Computed values

## trigonal Ta4CN (P312, #149)
PBE+rVV10L results
density of electronic states g(E) within roughly 0.4 eV on either side of the Fermi level: 0.318 states/eV per atom

## hexagonal MoP (P6_3/mmc, #194)
vdW-DF results
density of electronic states g(E) within roughly 0.4 eV on either side of the Fermi level: 0.445 states/eV per atom

## orthorhombic TiRuNi2Si8 (Cmmm, #65), pressurized to 4 GPa
DFT-PBEsol results
density of electronic states g(E) within roughly 0.4 eV on either side of the Fermi level: 0.308 states/eV per atom

## monoclinic FeTaO2S2 (P2/m, #10), cell parameters taken from FeTaO2Se2
LAK results
density of electronic states g(E) within roughly 0.4 eV on either side of the Fermi level: 0.230 states/eV per atom
maximum local spin moment: 3.639 Bohr magnetons

## orthorhombic Ni8Ge3Si (Pmm2, #25), uniaxial [010] strain of -1.5%
DFT (LDA) results
density of electronic states g(E) within roughly 0.4 eV on either side of the Fermi level: 0.557 states/eV per atom

## spinel NiCo2O4 (Fd-3m, #227)
DFT-r2SCAN results
density of electronic states g(E) within roughly 0.4 eV on either side of the Fermi level: 0.409 states/eV per atom
spin polarization P close to the Fermi level: -99.22 %
maximum local spin moment: 1.504 Bohr magnetons

## orthorhombic YMn2GeC (Cmcm, #63), ferromagnetic (100) planes stacked antiferromagnetically
DFT-PBE results
density of electronic states g(E) within roughly 0.4 eV on either side of the Fermi level: 0.766 states/eV per atom
maximum local spin moment: 1.459 Bohr magnetons

## WCo2Al (Fm-3m), spins alternating (111) planes
DFT-PBEsol results
density of electronic states g(E) within roughly 0.4 eV on either side of the Fermi level: 1.246 states/eV per atom
maximum local spin moment: 0.359 Bohr magnetons
relative energy (reference: run with ferromagnetic initial moments): 54.02 meV per Co atom

## orthorhombic CoPt3Si8 (Pmmm, #47)
DFT-PBEsol results
density of electronic states g(E) within roughly 0.4 eV on either side of the Fermi level: 0.186 states/eV per atom

## GeCO4 (P4/nbm)
DFT-r2SCAN results
remark: doubtful
density of electronic states g(E) within roughly 0.4 eV on either side of the Fermi level: 0.245 states/eV per atom

## hexagonal TiMoN2 (P-6, #174), [11-20] axis strained by +2%, remaining dimensions unchanged
DFT (LDA) results
remark: doubtful
density of electronic states g(E) within roughly 0.4 eV on either side of the Fermi level: 0.251 states/eV per atom

## orthorhombic YBi2 (Cmce, #64)
PW91 results
density of electronic states g(E) within roughly 0.4 eV on either side of the Fermi level: 0.431 states/eV per atom

## orthorhombic HfMoTi (Pnma, #62), pressurized to 10 GPa
DFT (LDA) results
density of electronic states g(E) within roughly 0.4 eV on either side of the Fermi level: 1.016 states/eV per atom

## Cs2ScTa2O8 (P4/mmm), on the lattice of Cs2LaTa2O8
DFT-r2SCAN results
remark: doubtful
density of electronic states g(E) within roughly 0.4 eV on either side of the Fermi level: 0.381 states/eV per atom

## tetragonal HfZrV2O8 (P422, #89)
DFT-PBEsol results
density of electronic states g(E) within roughly 0.4 eV on either side of the Fermi level: 0.297 states/eV per atom
spin polarization P close to the Fermi level: 96.66 %
maximum local spin moment: 0.950 Bohr magnetons

## TaW3Mo2N6 (P3m1)
SCAN results
density of electronic states g(E) within roughly 0.4 eV on either side of the Fermi level: 0.486 states/eV per atom

## trigonal WTa3Se2Te6 (P3m1, #156)
rVV10 results
remark: doubtful
density of electronic states g(E) within roughly 0.4 eV on either side of the Fermi level: 0.606 states/eV per atom

## orthorhombic Ta5NbC6 (Pmmm, #47), under biaxial strain of +1.5% in the (001) plane, other dimensions fixed
DFT-PBEsol results
density of electronic states g(E) within roughly 0.4 eV on either side of the Fermi level: 0.325 states/eV per atom
ΔE vs. the undeformed cell: 11.85 meV per atom
mean in-plane stress σ∥ (positive = tensile): 11.55 GPa

## trigonal NbW3S4Se4 (P3m1, #156)
DFT (LDA) results
density of electronic states g(E) within roughly 0.4 eV on either side of the Fermi level: 0.206 states/eV per atom

## monoclinic TaWS4 (Cm, #8)
DFT-r2SCAN results
remark: doubtful: the average over energy may be far from the value at the Fermi level itself, and can even change the other way
density of electronic states g(E) within roughly 0.4 eV on either side of the Fermi level: 0.284 states/eV per atom

## monoclinic CoCuTe4 (P2_1/c, #14), (001) in-plane biaxial strain of +1.5%
DFT-PBEsol results
density of electronic states g(E) within roughly 0.4 eV on either side of the Fermi level: 0.426 states/eV per atom
ΔE vs. the undeformed cell: 4.649 meV per atom
mean in-plane stress σ∥ (positive = tensile): 2.401 GPa

## Fe2HfSi2 (Pbcm), -1.5% biaxial strain in the (100) plane
DFT-PBE results
density of electronic states g(E) within roughly 0.4 eV on either side of the Fermi level: 0.626 states/eV per atom
spin polarization P close to the Fermi level: -5.25 %
maximum local spin moment: 1.137 Bohr magnetons
mean in-plane stress σ∥ (positive = tensile): -6.615 GPa

## rhombohedral Co3NiSi8 (R-3m, #166), (0001) in-plane biaxial strain of -2%
DFT (LDA) results
density of electronic states g(E) within roughly 0.4 eV on either side of the Fermi level: 0.252 states/eV per atom
ΔE vs. the undeformed cell: 11.54 meV per atom
mean in-plane stress σ∥ (positive = tensile): -7.694 GPa

## orthorhombic WSnS2Te2 (Imm2, #44), (100) in-plane biaxial strain of -0.5%
DFT-PBEsol results
density of electronic states g(E) within roughly 0.4 eV on either side of the Fermi level: 0.453 states/eV per atom
ΔE vs. the undeformed cell: 0.260 meV per atom
mean in-plane stress σ∥ (positive = tensile): -0.229 GPa